Simulation summary

Compound & Space group & Case & Method & Remark & Result \\
\hline
Ag2 Se3 Si1 & #14 & - & PBEsol & - & ρ_calc 5.723 g/cm^3; nearest-neighbor distance averaged over all atoms 2.389 Å; cell parameter a 6.719 Å; cell parameter along the b axis 6.867 Å; cell length c 13.65 Å; ∠(a, c) of the conventional cell 117.6 ° \\
Bi1 I3 Zn3 & #6 & - & HSE06 & - & formation energy per atom -0.50 eV atom⁻¹ \\
Cr1 Te2 & #63 & - & LDA & - & largest local magnetic moment (spin contribution) 1.953 μ_B \\
Nb1 Ru4 Ti3 & #47 & - & PET-MAD-S 1.6 (machine-learned potential) & - & Hill-averaged shear modulus GH 93.27 GPa; Hill-averaged Young's modulus 234.8 GPa; Poisson's ratio (Hill) 0.259; aggregate compressional wave velocity VP 5.679 km/s; polycrystalline transverse sound velocity 3.240 km/s; θD from the mean sound velocity 435.0 K \\
Ba1 Ga1 Mg1 & #129 & - & LAK & - & theoretical bandgap energy 0.00 eV \\
C1 Si3 & #160 & under an applied pressure of 10 GPa & Tersoff (force field) & - & cell volume per atom 13.6 Å³ per atom \\
SnSi3 & Cmcm & -1.5% biaxial strain in the (100) plane & GFN1-xTB (tight binding) & - & cell volume per atom 23.4 Å³ per atom \\
In1 Sc3 Se6 Tl2 & #12 & - & MS0 & - & formation energy per atom -1.30 eV atom⁻¹ \\
Cu2 I4 Zn1 & #121 & +1% uniaxial strain parallel to [100] & r2SCAN & without LO-TO splitting & top zone-centre optical mode 171 1/cm \\
Ag5In & P-62m & - & SevenNet-0 (machine-learned potential) & - & Hill-averaged shear modulus GH 15.36 GPa; Hill-averaged Young's modulus 43.49 GPa; elastic stiffness coefficient c11 107.2 GPa; elastic stiffness coefficient c12 76.65 GPa; elastic stiffness coefficient c13 72.80 GPa; elastic stiffness coefficient c33 112.9 GPa \\
NiPdZn2As2 & P-4m2 & +1.5% uniaxial strain along [100] & r2SCAN & - & theoretical bandgap energy 0.00 eV \\
Al1 As1 In4 P4 & #44 & +3% biaxial strain in (010), no Poisson relaxation & HSE06 & - & theoretical minimum direct band gap 1.126 eV; strain energy Es 22.34 meV/atom; average of the two in-plane principal stresses (tension taken as positive) 4.466 GPa \\